Calculated properties

* AgBiCr4O14 (I4): r2SCAN with spin–orbit coupling (remark: The holes are so heavy that they may hop rather than move in bands, which the calculation assumes) intrinsic thermopower at 900 K -850 μV/K